We ran r2SCAN+rVV10 on the reaction Ge-Se + NH3 → Ge-NH2 + H-Se of one molecule with one Ge-Se bond in GeSe glass (at one 2.4 Å bond picked as typical, with the attacked Ge bonded to 2 Se and 2 Ge, and the leaving Se to 2 Ge at an angle of 96° to the bond) (remark: a learned potential made the glass; the highest of 2 saddles; rough, as the saddle's unstable mode wasn't resolved; the attacked bond doesn't fully break) and found that its ΔZPE‡ relative to the separated gas molecule and glass host is -0.06 eV.
When the etch step (*NH)2(*O)Si(OH) + HCl(g) → (*NH)2(*O)SiCl + H2O(g) (HCl replacing OH) on amorphous Si₂N₂O with 1.7 × 10¹⁴ NH₂/cm², 3.4 × 10¹⁴ OH/cm² and 3.4 × 10¹⁴ NH/cm² (at the Si that starts bonded to O at 1.62, O at 1.66, N at 1.70 and N at 1.73 Å, whose 1.62 Å bond breaks, 1.18 nm² cell) is calculated with r2SCAN+rVV10 (remark: one patch of a glass that a learned potential made; one site of one small amorphous model; the surface is metastable, as it has a lower form), the change in zero-point energy from the separated reactants to the transition state is 0.13 eV.
When the reaction Si-O + H2S → Si-SH + H-O of one molecule with one Si-O bond in amorphous silicon oxycarbide with 9% C and no H (modelled as Si42C10O64) (at one 1.66 Å bond picked as typical, with the attacked Si bonded to 3 O and 1 C, and the leaving O to 2 Si at an angle of 129° to the bond) is calculated with r2SCAN+rVV10 (remark: the glass is a bond-switching model; rough, as the saddle's unstable mode wasn't resolved; a higher saddle may lie on the way), the ΔZPE‡ relative to the separated gas molecule and glass host is 0.16 eV.
When the etch step (*N)2(*NH)SiF + HF(g) + HF(g) → (*N)2SiF2 + *NH2 + HF(g) (HF breaking the Si-N back bond (to *NH), with a second HF as the proton's relay) on amorphous Si3N4 with 4.3 NH2 and 4.3 NH per nm² (at the Si that starts bonded to F at 1.61, N at 1.70, N at 1.78 and N at 1.82 Å, whose 1.70 Å bond breaks, 1.16 nm² cell) is calculated with r2SCAN+rVV10 (remark: one patch of a glass that a learned potential made; one site of one small amorphous model; the saddle covers only a later part of the step; the surface is metastable, as it has a lower form), the change in zero-point energy from the separated reactants to the transition state is 0.19 eV.
We ran r2SCAN+rVV10 on the reaction As-As + H2 → As-H + H-As of one molecule with one As-As bond in As₂Se₃ glass (at one 2.51 Å bond picked for a low transition state and as typical, with the attacked As bonded to 1 Se and 2 As, and the leaving As to 2 Se and 1 As at angles of 89° and 107° to the bond) (remark: a learned potential made the glass; other bonds change too) and found that its ΔZPE‡ relative to the separated gas molecule and glass host is 0.05 eV.
When the etch step Cl(g) → Cl (on its neighbour Si), with none of the surface's bonds parted (the first reaction of Cl• near the Si-Si back bond of (*Ge)(*GeCl)(*Si)SiCl) on Si₀.₅Ge₀.₅(100) 2×1 with a single Cl bonded to each dimer atom (1.22 nm² cell) is calculated with r2SCAN+rVV10 (remark: its electronic state is in doubt; one random arrangement of the alloy; the etchant has already bound at the start; the saddle may be that of another motion; without the halogen atom's spin-orbit coupling), the zero-point vibrational energy correction to the TS energy, with separated reactants as the zero of energy is 0.01 eV.